Relaxed structures from a DFT study of Pd on Si's site at the Lomer edge dislocation in Si (Fd-3m)

They can include metastable forms and reference structures, such as a clean host or a free molecule. Learned potentials proposed many of the starting structures, and made any amorphous part.

The defect in the dipole's cell (PdSi559, charge -1, net moment 1 μB), relaxed in r2SCAN:
560
Lattice="19.118 -19.3038 -1.9265 19.1181 19.3038 1.9234 0 0 15.3992" pbc="T T T"
Si 19.196 -17.247 -0.001
Si 21.213 -15.865 -0.002
Si 17.387 -15.839 -0.002
Si 15.895 -11.673 -0.001
Si 19.628 -11.734 -0.002
Si 23.467 -11.729 -0.002
Si 12.128 -11.552 -0.001
Si 25.449 -10.366 -0.002
Si 14.051 -10.285 -0.001
Si 17.784 -10.311 -0.001
Si 21.551 -10.339 -0.002
Si 8.273 -6.476 0
Si 12.12 -6.466 -0.001
Si 15.841 -6.285 -0.001
Si 19.542 -6.175 -0.002
Si 23.405 -6.158 -0.002
Si 27.364 -6.046 -0.002
Si 31.278 -6.035 -0.002
Si 10.194 -5.239 0
Si 6.491 -5.026 0
Si 13.903 -5.014 -0.001
Si 17.595 -4.785 -0.001
Si 21.407 -4.787 -0.002
Si 25.315 -4.754 -0.002
Si 33.34 -4.74 -0.002
Si 29.321 -4.573 -0.002
Si 9.006 -1.243 -0.001
Si 11.389 -1.241 0.001
Si 5.41 -0.767 0
Si 22.759 -0.777 -0.002
Si 1.54 -0.709 0
Si 14.991 -0.74 -0.001
Si 35.905 -0.665 -0.003
Si 26.695 -0.562 -0.002
Si 18.943 -0.509 -0.002
Si 31.964 -0.543 -0.002
Si 18.848 -18.592 1.924
Si 17.577 -14.482 1.923
Si 21.392 -14.493 1.923
Si 19.529 -13.103 1.923
Si 23.393 -13.132 1.923
Si 15.825 -12.987 1.925
Si 10.194 -9.012 1.924
Si 14.056 -8.997 1.923
Si 17.787 -8.972 1.923
Si 21.553 -8.947 1.923
Si 25.451 -8.932 1.923
Si 29.315 -8.93 1.925
Si 8.259 -7.753 1.924
Si 12.126 -7.744 1.923
Si 15.9 -7.606 1.921
Si 23.473 -7.563 1.922
Si 19.631 -7.549 1.921
Si 27.384 -7.488 1.925
Si 10.198 -3.993 1.925
Si 6.585 -3.724 1.925
Si 13.818 -3.708 1.922
Si 17.434 -3.392 1.898
Si 21.25 -3.406 1.919
Si 25.21 -3.383 1.943
Si 33.467 -3.341 1.923
Si 29.324 -3.113 1.927
Si 8.508 -2.479 1.924
Si 11.887 -2.477 1.925
Si 4.987 -2.101 1.925
Si 15.413 -2.08 1.918
Si 23.147 -2.06 1.913
Si 19.257 -1.965 1.888
Si 35.572 -2.02 1.922
Si 27.082 -1.908 1.924
Si 31.573 -1.895 1.923
Si 7.934 1.896 1.925
Si 12.437 1.9 1.925
Si 3.935 2.022 1.925
Si 16.422 2.048 1.927
Si 20.174 2.021 1.868
Si 24.086 2.059 1.894
Si 34.519 2.103 1.922
Si 27.616 2.47 1.916
Si 31.002 2.484 1.925
Si 10.186 3.112 1.925
Si 6.04 3.344 1.924
Si 14.323 3.353 1.929
Si 22.058 3.372 1.881
Si 18.253 3.472 1.946
Si 25.676 3.695 1.916
Si 32.923 3.728 1.924
Si 29.303 3.989 1.921
Si 8.255 7.485 1.925
Si 12.126 7.485 1.925
Si 16.027 7.576 1.926
Si 19.874 7.554 1.922
Si 23.605 7.605 1.92
Si 27.377 7.741 1.922
Si 10.194 8.927 1.925
Si 14.052 8.94 1.925
Si 17.953 8.953 1.925
Si 21.72 8.975 1.923
Si 25.448 8.997 1.923
Si 29.309 9.009 1.922
Si 23.681 12.989 1.923
Si 16.113 13.136 1.925
Si 19.977 13.105 1.924
Si 18.114 14.496 1.924
Si 21.929 14.484 1.924
Si 19.196 -17.247 3.849
Si 21.213 -15.865 3.848
Si 17.388 -15.839 3.848
Si 15.895 -11.673 3.849
Si 19.627 -11.734 3.848
Si 23.467 -11.729 3.848
Si 12.127 -11.552 3.848
Si 25.448 -10.367 3.848
Si 14.051 -10.285 3.847
Si 17.783 -10.31 3.848
Si 21.55 -10.339 3.847
Si 12.12 -6.467 3.848
Si 15.845 -6.28 3.837
Si 19.538 -6.178 3.844
Si 23.403 -6.16 3.848
Si 31.278 -6.034 3.85
Si 10.193 -5.241 3.849
Si 6.491 -5.027 3.849
Si 13.903 -5.014 3.845
Si 17.601 -4.775 3.827
Si 21.402 -4.791 3.839
Si 33.34 -4.74 3.848
Si 9.003 -1.245 3.849
Si 11.385 -1.244 3.85
Si 14.979 -0.755 3.847
Si 22.721 -0.676 3.812
Si 35.903 -0.665 3.847
Si 26.666 -0.549 3.841
Si 31.961 -0.542 3.847
Si 7.544 0.544 3.849
Si 12.839 0.548 3.848
Si 16.783 0.681 3.843
Si 20.65 0.737 3.813
Si 24.524 0.759 3.839
Si 34.095 0.769 3.847
Si 28.119 1.244 3.845
Si 30.502 1.247 3.847
Si 10.188 4.574 3.85
Si 6.166 4.742 3.849
Si 21.899 4.767 3.818
Si 25.598 5.006 3.838
Si 33.016 5.029 3.849
Si 29.308 5.238 3.845
Si 8.228 6.037 3.85
Si 19.969 6.183 3.845
Si 23.656 6.273 3.832
Si 27.38 6.462 3.845
Si 31.229 6.475 3.846
Si 17.955 10.344 3.849
Si 21.723 10.313 3.847
Si 25.453 10.284 3.847
Si 16.039 11.733 3.85
Si 19.879 11.737 3.849
Si 23.612 11.675 3.848
Si 22.119 15.841 3.849
Si 18.294 15.867 3.849
Si 20.31 17.249 3.849
Si 8.272 -6.479 3.851
Si 27.367 -6.051 3.859
Si 25.317 -4.763 3.861
Si 29.32 -4.575 3.85
Si 5.41 -0.767 3.85
Si 1.539 -0.709 3.85
Si 18.855 -0.696 3.85
Si 3.602 0.668 3.85
Si 14.206 4.748 3.854
Si 18.082 4.829 3.863
Si 12.148 6.04 3.852
Si 16.09 6.185 3.859
Si 14.055 10.373 3.851
Si 12.132 11.823 3.85
Si 18.848 -18.592 5.774
Si 17.577 -14.481 5.773
Si 21.392 -14.493 5.773
Si 19.529 -13.102 5.773
Si 23.393 -13.133 5.772
Si 15.825 -12.986 5.774
Si 10.193 -9.014 5.773
Si 14.057 -8.995 5.769
Si 17.786 -8.972 5.772
Si 21.551 -8.948 5.772
Si 25.449 -8.932 5.774
Si 29.316 -8.931 5.777
Si 8.254 -7.76 5.774
Si 12.125 -7.744 5.772
Si 15.902 -7.601 5.764
Si 23.471 -7.564 5.772
Si 19.629 -7.549 5.77
Si 27.384 -7.491 5.78
Si 10.193 -3.994 5.774
Si 6.583 -3.724 5.774
Si 13.808 -3.716 5.773
Si 17.395 -3.448 5.77
Si 21.22 -3.43 5.77
Si 25.164 -3.342 5.769
Si 33.463 -3.34 5.773
Si 29.312 -3.109 5.773
Si 8.504 -2.479 5.774
Si 11.882 -2.479 5.774
Si 4.986 -2.101 5.775
Si 15.404 -2.091 5.771
Si 19.204 -2.043 5.772
Si 23.055 -2.009 5.758
Si 35.569 -2.02 5.772
Si 27.057 -1.893 5.771
Si 31.567 -1.893 5.772
Si 7.937 1.895 5.774
Si 12.446 1.896 5.774
Si 3.935 2.022 5.775
Si 16.448 2.025 5.773
Si 20.299 2.046 5.77
Si 24.099 2.089 5.767
Si 34.519 2.103 5.772
Si 27.621 2.479 5.771
Si 31 2.48 5.772
Si 10.191 3.111 5.774
Si 6.041 3.343 5.774
Si 14.34 3.345 5.774
Si 18.286 3.442 5.774
Si 22.108 3.449 5.768
Si 25.694 3.716 5.771
Si 32.921 3.726 5.773
Si 29.31 3.995 5.773
Si 8.255 7.485 5.775
Si 12.127 7.486 5.777
Si 16.025 7.581 5.78
Si 19.878 7.553 5.771
Si 23.601 7.597 5.761
Si 27.376 7.739 5.77
Si 10.193 8.927 5.777
Si 14.05 8.943 5.779
Si 17.955 8.952 5.774
Si 21.722 8.975 5.772
Si 25.445 8.992 5.767
Si 29.307 9.009 5.771
Si 23.682 12.988 5.773
Si 16.113 13.136 5.775
Si 19.977 13.104 5.774
Si 18.115 14.496 5.774
Si 21.929 14.483 5.774
Si 19.196 -17.247 7.698
Si 21.213 -15.865 7.698
Si 17.388 -15.839 7.698
Si 15.894 -11.671 7.698
Si 19.626 -11.733 7.698
Si 23.466 -11.73 7.697
Si 12.131 -11.547 7.7
Si 25.447 -10.368 7.697
Si 10.191 -10.293 7.701
Si 14.055 -10.277 7.699
Si 17.783 -10.307 7.698
Si 21.549 -10.339 7.697
Si 8.27 -6.48 7.698
Si 12.116 -6.469 7.699
Si 15.831 -6.3 7.698
Si 19.534 -6.185 7.698
Si 23.398 -6.162 7.697
Si 27.351 -6.035 7.697
Si 31.273 -6.032 7.698
Si 10.19 -5.242 7.698
Si 6.489 -5.027 7.699
Si 13.899 -5.018 7.699
Si 17.582 -4.805 7.698
Si 21.399 -4.798 7.698
Si 25.289 -4.734 7.697
Si 33.338 -4.739 7.698
Si 29.313 -4.569 7.698
Si 9.002 -1.245 7.699
Si 11.385 -1.245 7.7
Si 5.409 -0.767 7.7
Si 14.979 -0.761 7.698
Si 1.539 -0.709 7.7
Si 18.851 -0.705 7.698
Si 22.722 -0.671 7.698
Si 35.902 -0.665 7.697
Si 26.663 -0.545 7.698
Si 31.96 -0.542 7.697
Si 7.544 0.544 7.699
Si 12.841 0.546 7.699
Si 3.602 0.668 7.7
Si 16.786 0.673 7.699
Si 20.661 0.711 7.699
Si 24.526 0.765 7.698
Si 34.095 0.769 7.697
Si 28.119 1.246 7.697
Si 30.502 1.248 7.698
Si 10.191 4.572 7.699
Si 6.167 4.742 7.699
Si 14.215 4.741 7.699
Si 18.105 4.808 7.699
Si 21.924 4.804 7.699
Si 25.605 5.016 7.698
Si 33.016 5.029 7.697
Si 29.313 5.241 7.698
Si 8.229 6.036 7.699
Si 12.155 6.034 7.699
Si 16.105 6.171 7.699
Si 19.975 6.189 7.699
Si 23.674 6.3 7.698
Si 27.387 6.468 7.698
Si 31.233 6.479 7.698
Si 17.957 10.343 7.7
Si 21.725 10.31 7.698
Si 25.447 10.274 7.698
Si 14.053 10.377 7.7
Si 16.039 11.733 7.7
Si 19.881 11.735 7.699
Si 23.613 11.673 7.698
Si 12.13 11.824 7.701
Si 22.117 15.841 7.699
Si 18.292 15.867 7.699
Si 20.309 17.25 7.698
Si 18.848 -18.592 9.623
Si 17.577 -14.481 9.623
Si 21.391 -14.493 9.623
Si 19.528 -13.102 9.623
Si 23.392 -13.133 9.622
Si 15.825 -12.985 9.623
Si 10.195 -9.012 9.626
Si 14.059 -8.994 9.629
Si 17.786 -8.972 9.625
Si 21.551 -8.948 9.623
Si 25.45 -8.932 9.621
Si 29.317 -8.933 9.617
Si 8.259 -7.753 9.625
Si 12.127 -7.743 9.626
Si 15.903 -7.601 9.633
Si 23.471 -7.564 9.623
Si 19.629 -7.549 9.626
Si 27.385 -7.492 9.615
Si 10.192 -3.995 9.623
Si 6.583 -3.724 9.624
Si 13.808 -3.717 9.624
Si 17.395 -3.448 9.626
Si 21.22 -3.431 9.625
Si 25.164 -3.343 9.626
Si 33.463 -3.341 9.623
Si 29.312 -3.11 9.623
Si 8.504 -2.479 9.624
Si 11.881 -2.48 9.624
Si 4.986 -2.101 9.625
Si 15.403 -2.091 9.626
Si 19.204 -2.043 9.624
Si 23.055 -2.009 9.637
Si 35.569 -2.02 9.622
Si 27.057 -1.893 9.624
Si 31.567 -1.893 9.623
Si 7.937 1.895 9.624
Si 12.447 1.896 9.624
Si 3.935 2.022 9.624
Si 16.448 2.024 9.624
Si 20.3 2.046 9.627
Si 24.1 2.089 9.63
Si 34.519 2.103 9.622
Si 27.622 2.478 9.624
Si 31 2.48 9.624
Si 10.191 3.111 9.624
Si 6.041 3.343 9.624
Si 14.341 3.345 9.624
Si 18.287 3.441 9.624
Si 22.109 3.449 9.63
Si 25.694 3.716 9.625
Si 32.922 3.726 9.622
Si 29.31 3.994 9.623
Si 8.255 7.484 9.624
Si 12.129 7.482 9.622
Si 16.026 7.579 9.619
Si 19.879 7.553 9.627
Si 23.601 7.597 9.636
Si 27.377 7.74 9.626
Si 10.197 8.921 9.623
Si 14.052 8.941 9.62
Si 17.955 8.951 9.625
Si 21.723 8.975 9.625
Si 25.445 8.992 9.629
Si 23.68 12.988 9.623
Si 16.111 13.136 9.624
Si 19.976 13.104 9.623
Si 18.113 14.496 9.624
Si 21.928 14.483 9.623
Si 19.196 -17.247 11.548
Si 21.213 -15.865 11.548
Si 17.387 -15.839 11.548
Si 15.895 -11.673 11.549
Si 19.627 -11.734 11.548
Si 23.467 -11.729 11.547
Si 12.128 -11.551 11.55
Si 25.448 -10.367 11.547
Si 17.783 -10.31 11.55
Si 21.55 -10.339 11.548
Si 23.403 -6.161 11.547
Si 27.367 -6.052 11.535
Si 31.278 -6.036 11.545
Si 6.491 -5.026 11.55
Si 25.318 -4.763 11.533
Si 33.34 -4.74 11.547
Si 29.321 -4.576 11.544
Si 9.003 -1.245 11.549
Si 11.385 -1.244 11.549
Si 5.41 -0.767 11.549
Si 14.979 -0.756 11.55
Si 1.539 -0.71 11.549
Si 18.855 -0.696 11.546
Si 35.903 -0.665 11.547
Si 31.961 -0.542 11.548
Si 7.544 0.544 11.549
Si 12.839 0.548 11.55
Si 3.603 0.668 11.55
Si 34.095 0.769 11.547
Si 28.119 1.244 11.549
Si 30.502 1.247 11.549
Si 10.188 4.573 11.549
Si 6.165 4.742 11.549
Si 14.207 4.747 11.546
Si 18.083 4.828 11.535
Si 33.016 5.031 11.546
Si 29.309 5.24 11.549
Si 8.228 6.036 11.549
Si 12.149 6.037 11.547
Si 16.091 6.183 11.54
Si 31.231 6.478 11.547
Si 17.955 10.344 11.549
Si 21.723 10.313 11.55
Si 25.454 10.285 11.55
Si 14.056 10.372 11.547
Si 16.039 11.733 11.548
Si 19.879 11.737 11.549
Si 23.612 11.675 11.549
Si 12.132 11.821 11.547
Si 22.117 15.841 11.548
Si 18.292 15.867 11.549
Si 20.309 17.249 11.548
Si 14.051 -10.285 11.55
Si 8.274 -6.476 11.55
Si 12.121 -6.466 11.551
Si 15.846 -6.279 11.561
Si 19.538 -6.179 11.552
Si 10.195 -5.239 11.55
Si 13.904 -5.013 11.553
Si 17.601 -4.776 11.568
Si 21.402 -4.792 11.557
Si 22.721 -0.677 11.584
Si 26.666 -0.549 11.554
Si 16.784 0.681 11.555
Si 20.651 0.736 11.582
Si 24.525 0.759 11.558
Si 21.9 4.766 11.58
Si 25.599 5.007 11.558
Si 19.97 6.182 11.553
Si 23.656 6.273 11.564
Si 27.38 6.463 11.551
Si 18.849 -18.592 13.473
Si 17.577 -14.482 13.473
Si 21.392 -14.493 13.473
Si 19.529 -13.102 13.473
Si 23.393 -13.132 13.472
Si 15.825 -12.987 13.473
Si 10.194 -9.012 13.474
Si 14.056 -8.997 13.474
Si 17.787 -8.972 13.474
Si 21.553 -8.947 13.473
Si 25.451 -8.932 13.472
Si 29.315 -8.93 13.471
Si 8.258 -7.753 13.475
Si 12.126 -7.743 13.474
Si 15.9 -7.606 13.477
Si 23.473 -7.563 13.473
Si 19.631 -7.549 13.475
Si 27.384 -7.488 13.47
Si 10.199 -3.991 13.475
Si 6.586 -3.723 13.475
Si 13.819 -3.708 13.476
Si 17.434 -3.392 13.497
Si 21.25 -3.406 13.476
Si 25.21 -3.383 13.451
Si 33.467 -3.341 13.472
Si 29.324 -3.114 13.468
Si 8.508 -2.478 13.475
Si 11.888 -2.475 13.475
Si 4.987 -2.101 13.475
Si 15.414 -2.08 13.479
Si 23.147 -2.061 13.482
Si 19.257 -1.965 13.508
Si 35.572 -2.02 13.472
Si 27.082 -1.908 13.471
Si 31.573 -1.896 13.472
Si 7.934 1.896 13.474
Si 12.436 1.9 13.473
Si 3.935 2.022 13.474
Si 16.423 2.047 13.471
Si 20.175 2.017 13.532
Si 24.087 2.059 13.502
Si 34.519 2.103 13.472
Si 27.617 2.471 13.478
Si 31.002 2.485 13.471
Si 10.186 3.111 13.474
Si 6.04 3.344 13.474
Si 14.323 3.352 13.471
Si 22.058 3.37 13.517
Si 18.255 3.47 13.453
Si 25.677 3.695 13.479
Si 32.923 3.728 13.47
Si 29.304 3.99 13.473
Si 8.255 7.485 13.473
Si 12.127 7.484 13.472
Si 16.027 7.576 13.472
Si 19.874 7.554 13.476
Si 23.605 7.605 13.476
Si 27.377 7.741 13.474
Si 10.194 8.926 13.472
Si 14.052 8.939 13.473
Si 17.953 8.952 13.474
Si 21.72 8.975 13.474
Si 25.448 8.997 13.473
Si 29.309 9.01 13.473
Si 23.682 12.989 13.473
Si 16.113 13.136 13.474
Si 19.977 13.105 13.474
Si 18.114 14.496 13.474
Si 21.929 14.484 13.473
Si 7.545 0.544 15.399
Si 12.842 0.554 15.399
Si 3.603 0.668 15.4
Si 16.79 0.712 15.398
Pd 20.855 0.737 15.402
Si 24.538 0.686 15.398
Si 34.097 0.768 15.396
Si 28.137 1.233 15.396
Si 30.514 1.253 15.397
Si 10.187 4.574 15.399
Si 6.166 4.742 15.399
Si 14.206 4.747 15.399
Si 18.086 4.815 15.399
Si 21.912 4.788 15.398
Si 25.601 5.008 15.398
Si 33.016 5.028 15.397
Si 29.31 5.238 15.397
Si 8.228 6.037 15.399
Si 12.149 6.039 15.399
Si 16.097 6.178 15.399
Si 19.967 6.182 15.399
Si 23.666 6.285 15.398
Si 27.382 6.463 15.398
Si 31.231 6.475 15.397
Si 17.954 10.344 15.399
Si 21.722 10.313 15.398
Si 25.453 10.284 15.398
Si 14.055 10.372 15.398
Si 16.038 11.733 15.399
Si 19.879 11.737 15.398
Si 23.612 11.675 15.398
Si 12.132 11.822 15.398
Si 22.119 15.841 15.398
Si 18.294 15.867 15.399
Si 20.31 17.25 15.398
